r2SCAN gives Y₂CuAs₂ (P6₃/mmc, #194) a theoretical band gap of 0.00 eV. HSE06 predicts that a (112̄0) slab of ZrTiAs₂ (P3̄m1, #164) (slab thickness = 5.5 Å) has a theoretical band gap of 0.00 eV.